DFT-PBEsol predicts that Ga at the (10-12)[1-210] symmetric tilt grain boundary of hcp Ru (one solute atom per 0.69 nm²) (remark: the same calculation in r2SCAN missed its lab check) has a segregation energy at the most stable site, relative to a substitutional site in bulk Ru (negative = favorable segregation) of -0.66 eV.